Calculated properties

We ran r²SCAN on Cl in place of O in the a-SiO2 stack between W(110) electrodes, with an added 1.8 O/nm² (2.2 Å from the outermost atomic plane of the electrode at interface 1, coordinated by 1 Si and 2 W, 8.8×10¹³ cm⁻²) (remark: one site in one model; the defect moves or rebonds away from this site; not checked against measurements) and found that its formation energy at the electrode's Fermi level (against Cl2 molecules and O2 molecules) is 1.55 eV.
We ran r²SCAN on interstitial oxygen in a stack of amorphous SiO2 sandwiched between Pt(111) electrodes (at a depth of 3.9 Å into the electrode from interface 1, 9.9×10¹³ cm⁻²) (remark: one site in one model; includes a wider rearrangement of the stack; not checked against measurements) and found that its formation energy at the electrode's Fermi level (against O2 molecules) is 0.76 eV.
When V_O in an W(110)/a-HfO2/W(110) stack with 6.2 extra O atoms per nm² (interface #1, 7.9 Å from the electrode's outermost atomic layer, in amorphous HfO2, CN = 3 (Hf), 8.8×10¹³/cm²) is calculated with LAK (remark: one site in one model; only metastable here; not checked against measurements), the formation energy at the electrode's Fermi level (against O2 molecules) is 6.60 eV, the scavenging energy to move this site's O into the electrode (negative if favourable) (between the electrode's inner atoms) is 7.08 eV and the energy to move this site's O to the nearer interface (negative if favourable) is 2.72 eV.
We ran r²SCAN on interstitial oxygen in an amorphous Al2O3 stack between TaN(001) electrodes (distance to the outermost electrode plane 1.9 Å, interface 1, sheet density 8.0×10¹³ cm⁻²) (remark: one site in one model; not checked against measurements) and found that its formation energy at the electrode's Fermi level (against O2 molecules) is -5.34 eV.
When V_O in a TiN(001)/a-Al2O3/TiN(001) stack (interface #2, 6.8 Å from the electrode's outermost atomic layer, in amorphous Al2O3, CN = 3 (Al), 8.6×10¹³/cm²) is calculated with r²SCAN (remark: one site in one model; not checked against measurements), the formation energy at the electrode's Fermi level (against O2 molecules) is 6.34 eV, the scavenging energy to move this site's O into the electrode (negative if favourable) (on an inner site of the electrode's N, which is pushed towards the interface or into it) is 7.03 eV, the scavenging energy to move this site's O into the electrode (negative if favourable) (in a vacancy of N that the electrode already has) is 1.73 eV and the energy to move this site's O to the nearer interface (negative if favourable) is 1.93 eV.
When interstitial H in a stack of monoclinic HfO2(010) between Mo(110) electrodes with 5.6 more O per nm² (at a depth of 3.3 Å into the electrode from interface 1, 9.4×10¹³ cm⁻²) is calculated with r²SCAN (remark: one site in one model; not checked against measurements), the formation energy at the electrode's Fermi level (against H2 molecules) is 0.41 eV.
We ran r²SCAN on interstitial H in a stack of monoclinic HfO2(010) between TiN(001) electrodes with 7.5 more O per nm² (10.9 Å from the electrode's outer plane at interface 1, in the monoclinic HfO2, 9.4×10¹³ per cm²) (remark: one site in one model; only one void was searched; not checked against measurements) and found that its formation energy at the electrode's Fermi level (against H2 molecules) is 0.89 eV.
We ran PBEsol on O on N's site in a stack of amorphous HfO2 and amorphous SiO2 between TiN(001) electrodes with 1.7 more O per nm² (4.2 Å inside the electrode from interface 1 (with the amorphous HfO2), at a site bonded to 6 Ti, 8.6×10¹³ per cm²) (remark: one site in one model; not checked against measurements) and found that its formation energy at the electrode's Fermi level (against O2 molecules and N2 molecules) is -1.56 eV.